We ran r²SCAN on VNiPd [Pmmn] and found that its ωp is 2.83 eV, its vF,rms is 2.41 ×10⁵ m/s, its ρλ is 16.8 ×10⁻¹⁶ Ω m², its min. plasma freq. is 1.88 eV, its largest intraband plasma frequency is 3.31 eV and its ρλ product along the best axis is 12.8 ×10⁻¹⁶ Ω m².